With r2SCAN with semicore states, we obtain for an O atom (bonded to 1 In and 2 Ga at 1.89 to 2.12 Å) in amorphous In-Ga-O with In:Ga = 2:1 (defect-free, quenched sample 3) (remark: such values missed their lab check; a learned potential made the glass) a ¹⁷O quadrupole coupling C_Q (eQV_zz/h) of 5.41 MHz.
Calculations on an O atom (bonded to 1 In and 2 Ga; 1.68 Å from the defect) at an O vacancy holding two H (charge +2; as one H on metal and a hydroxyl; the missing O was bonded to 3 In and 1 Ga; nearest metals In at 2.1 Å, In at 2.2 Å, Ga at 2.4 Å, In at 2.4 Å and Ga at 3.7 Å) in amorphous In-Ga-Zn oxide (In:Ga:Zn = 3:2:1) with LAK on r2SCAN geometries (remark: such values missed their lab check; a learned potential made the glass) yield a ¹⁷O quadrupole coupling C_Q (eQV_zz/h) of -3.53 MHz.
Calculations on Zn diffusing interstitially in hexagonal NbSi2 (P6222, hexagonal) with PBEsol on r2SCAN geometries (remark: not checked against measurements) yield a migration energy along [100] of 0.76 eV, a barrier to long-range 3D migration of 1.17 eV and a dissolution energy of Zn at the rate-limiting saddle point (reference: bulk zinc) of 4.10 eV.
With LAK on r2SCAN geometries, we obtain for InAlP2, P-4m2 phase, with 1.56% of P replaced by Si (3.4 × 10^20 cm^-3) (ordered alloy, periodic array of neutral dopants, at the undoped r2SCAN lattice, no spin-orbit coupling) (remark: not checked against measurements; other states lie between the host-like edges) a theoretical change in Eg with doping (host-like valence edge to host-like conduction edge) of -0.026 eV.
With G0W0@ωB97X-D3(BJ)//ωB97X-D3(BJ), we obtain for gaseous BMe2(NEtMe) (name: (ethylmethylamino)dimethylborane) (remark: not checked against measurements) a binding energy of occupied level 12, counted from the highest, with levels of like energy grouped of 20.1 eV, a binding energy of occupied level 13, counted from the highest, with levels of like energy grouped of 21.6 eV, a binding energy of occupied level 14, counted from the highest, with levels of like energy grouped of 22.0 eV, a binding energy of occupied level 15, counted from the highest, with levels of like energy grouped of 22.6 eV, a binding energy of occupied level 16, counted from the highest, with levels of like energy grouped of 24.1 eV and a binding energy of occupied level 17, counted from the highest, with levels of like energy grouped of 28.0 eV.
With r²SCAN, we obtain for (100) cleavage through a layer of substitutional Li on Cu sites in cubic Cu (Fm-3m, cubic) (3.92 Li per nm² or 1 per 4 primitive cells of the plane, neutral cell, cut between atomic planes 1.79 Å apart, with Li in the crystal before cleaving) a q_Bader(Li) of 0.84 e, a minimum Li-Cu distance of 2.527 Å and an expansion perpendicular to the sheet of 0.04 Å.
With r2SCAN+rVV10, we obtain for the band of the Mo-O stretch of O bonded to Mo and Ti (one mode per cell) at the reacting site after the step MoO2Cl2 → MoO2Cl* + Cl* on bare anatase TiO2(101) (1.2 nm² cell) (remark: the product may have lower forms) a mean internuclear distance r of the bonds taking part in the stretch of 1.748 Å and a Cartesian IFC between the bonded atoms in the bond direction of 35.7 eV/Å².
Calculations on a C atom (bonded to 3 H and C; one of 3 alike) of intact adsorbed AlEt3 on clean MgO(100) (coverage 0.71 per nm²) with r2SCAN+rVV10 yield a r(C-H) of 1.09 Å, a bond length d(C-C) of 1.54 Å and a height along the surface normal, measured from the adsorbate-free slab's topmost heavy atom of 4.2 Å.
With RPBE on r2SCAN geometries, we obtain for amorphous TiSi with one Ti atom replaced by Be (mean over sites) (remark: not checked against measurements; a learned potential made the glass; only 1 site gave a value; sites were chosen for an easy hop of the host's atom) an Eb(solute–V_Ti), neighbouring pair, positive for attraction of -0.42 eV and a Q − Q_self for the vacancy hop, with Ti as the self-diffusing atom (barrier difference less binding) of -0.11 eV.
Calculations on cleavage along the (211) plane of cubic AlCo (Pm-3m, cubic) (with a stepped cut in a cell of 4.88 × 7.98 Å) with PBEsol on rescaled r2SCAN geometries (remark: not checked against measurements) yield a relaxed work of separation W_sep for the lowest-energy structure found with r2SCAN (both surfaces combined) of 5.62 J m⁻².
Calculations on an O atom (bonded to 2 Ga and 2 Zn at 1.99 to 2.05 Å) in amorphous Ga-Zn-O with Ga:Zn = 1:1 (defect-free, quenched sample 4) with r2SCAN with semicore states (remark: such values missed their lab check; a learned potential made the glass; the sign means little, as η is near 1) yield a ¹⁷O quadrupole coupling C_Q (eQV_zz/h) of 2.39 MHz.
Calculations on a Ga-for-Al substitution paired with a Si-for-Al substitution in sapphire (Al2O3) (charge 0, spin 1/2, about C3 symmetry) with PBEsol on HSE06 geometries (remark: this charge is never the stable one) yield a N↑ − N↓ summed over all Al atoms of 0.06 electrons, a N↑ − N↓ summed over all Ga atoms of 0.39 electrons, a N↑ − N↓ summed over all O atoms of 0.55 electrons and a N↑ − N↓ summed over all Si atoms of 0.00 electrons.
With PBE0-D3(BJ)/SMD//B3LYP-D4, we obtain for Si(SiH3)2(OH)-H + OH⁻ + N(CH3)4⁺ (aq), Si-H bond cleavage (Si cluster) (3 further explicit waters, etchant at 1 mol/L, its parts already together, associative path) (remark: this method missed its lab check; in ωB97M-V/SMD it lies below a neighboring minimum, so is no barrier from that side) a Gibbs free energy of TS3 (H transfer) relative to the separated reactants at 25 °C of 8.9 kJ/mol.
Calculations on a surface Hf atom (bonded to 5 O, and to F of the adsorbate; 1.4 Å below the adsorbate-free surface's top heavy atom) beside reacted WF6 (split into F5H2NW (with NH2 from the slab, on Hf and O) and F (on Hf)) on aminated monoclinic HfO2(001) (bridging NH2: 3.8 nm⁻², bridging OH: 3.8 nm⁻²) (coverage 0.95 per nm²) with r2SCAN on r2SCAN+rVV10 geometries (remark: the surface is metastable, as it has a lower form; other products may be lower) yield a Bader charge on Hf in the ground state of 2.61 e and a final-state Bader charge of Hf, including the core-hole charge of 2.77 e.
Calculations on an O vacancy with added H and F near the interface of amorphous HfO2 on amorphous SiO2 (0.3 Å into the amorphous HfO2 from interface 1) with HISS (remark: one site in one model; shallow levels aren't counted) yield a thermodynamically stable charge state with EF at the valence band maximum of amorphous HfO2 of 2 e and an equilibrium defect charge in the n-type limit, EF = EC of amorphous HfO2 of -2 e.
With r²SCAN, we obtain for Ge at the Σ9 (221)[1-10] symmetric tilt grain boundary in bcc Mo (substituting for Mo 2.7 Å from the boundary plane, one solute atom per 0.89 nm²) (remark: this method missed its lab check) a solute binding energy relative to a substitutional site in bulk Mo, negative if bound of -0.36 eV.